With r2SCAN+rVV10, we obtain for AcY2Na3Te6 (space group C2/m) an E_f of -1.59 eV/atom. Calculations on Sr4AsPBr2 (space group P2/m) with r2SCAN+rVV10 yield an energy above the convex hull of 1 meV per atom, an atomization energy per atom of 4.01 eV/atom and a density of 4.01 g cm⁻³. With r2SCAN, we obtain for Hf3TiIn (space group Cmcm) an unscreened Drude plasma frequency ħω_p of 2.62 eV, a minimum unscreened plasma energy over polarizations of 1.92 eV, a lowest bulk plasmon energy of 16.39 eV, a negative of the ratio of the real to the imaginary part of the permittivity at 633 nm of 0.14, a solar-weighted absorptance of an optically thick sample of 41 % and a daylight transmittance of a 10 nm film of 23 %. Calculations on CoAgRbCl6 (space group C2) with r2SCAN+U+rVV10 yield an effective electron mass in the a direction of 11 m0 and an electron m* (∥ b) of 14 m0. Calculations on K2SrGeCl6 (space group R3) with r2SCAN+rVV10 yield an average Bader volume of K of 22.3 Å^3, an average Bader volume of Sr of 18.6 Å^3, an average Bader volume of Ge of 16.4 Å^3 and an average Bader volume of Cl of 35.8 Å^3. Calculations on BaGe2P2 (space group P42mc) with r2SCAN yield an electron effective mass in the ab plane of 0.30 m0 and an effective mass of electrons along the crystallographic c axis of 0.54 m0. With r2SCAN+U, we obtain for CsK2MnP2O8 (space group C2/m) a Curie–Weiss θ of -30 K. With r2SCAN, we obtain for Ag4BaSe3 (space group Cmcm) a rigidity modulus of 8.0 GPa, an elastic modulus (E) of 22.8 GPa, a Poisson's coefficient ν of 0.42, a density of 6.90 g cm⁻³, a modulus of hydrostatic compression of 46.1 GPa and an A_U of 5.5.